DFT results

Task: estimate the DFT (r2SCAN) result for LaPtAlGe (No. 63).
Answer: shear modulus of elasticity 34.9 GPa, Young's modulus 94.1 GPa, Poisson's ratio ν 0.35, volumetric mass density 8.53 g/cm3, bulk modulus B 104 GPa and Ranganathan–Ostoja-Starzewski anisotropy index 0.49

Task: estimate the DFT (r2SCAN) result for Cs2NaAl3F12 (No. 166).
Answer: shear modulus of elasticity 27.2 GPa, Young's modulus 70.0 GPa, Poisson's ratio ν 0.29, volumetric mass density 3.82 g/cm3, bulk modulus B 52.0 GPa and Ranganathan–Ostoja-Starzewski anisotropy index 1.8

Q: What does DFT (r2SCAN) give for LaCuAl6 (No. 123)?
A: The shear modulus of elasticity is 47.7 GPa, the Young's modulus is 120 GPa, the Poisson's ratio ν is 0.26, the volumetric mass density is 3.94 g/cm3, the bulk modulus B is 80.9 GPa and the Ranganathan–Ostoja-Starzewski anisotropy index is 0.32.

Task: estimate the r²SCAN+rVV10 result for Ba2MnZrSe5 (No. 36).
Answer: shear modulus of elasticity 22.4 GPa, Young's modulus 57.2 GPa, Poisson's ratio ν 0.28, volumetric mass density 5.36 g/cm3, bulk modulus B 42.0 GPa and Ranganathan–Ostoja-Starzewski anisotropy index 0.51

Q: What does DFT (r2SCAN) give for NdSe2 (No. 129)?
A: The shear modulus of elasticity is 37.1 GPa, the Young's modulus is 96.1 GPa, the Poisson's ratio ν is 0.29, the volumetric mass density is 6.76 g/cm3, the bulk modulus B is 77.6 GPa and the Ranganathan–Ostoja-Starzewski anisotropy index is 0.14.

Q: What does r²SCAN+rVV10 give for C15H8ClNO2 (No. 2)?
A: The shear modulus of elasticity is 6.0 GPa, the Young's modulus is 15.6 GPa, the Poisson's ratio ν is 0.30, the volumetric mass density is 1.65 g/cm3, the bulk modulus B is 12.4 GPa and the Ranganathan–Ostoja-Starzewski anisotropy index is 5.3.

Task: estimate the DFT (r2SCAN) result for CaBiO3 (No. 146).
Answer: shear modulus of elasticity 47.5 GPa, Young's modulus 124 GPa, Poisson's ratio ν 0.30, volumetric mass density 6.64 g/cm3, bulk modulus B 99.4 GPa and Ranganathan–Ostoja-Starzewski anisotropy index 0.21

Q: What does DFT (r2SCAN) give for KBrF4 (No. 140)?
A: The shear modulus of elasticity is 8.7 GPa, the Young's modulus is 23.4 GPa, the Poisson's ratio ν is 0.34, the volumetric mass density is 3.08 g/cm3, the bulk modulus B is 24.3 GPa and the Ranganathan–Ostoja-Starzewski anisotropy index is 0.81.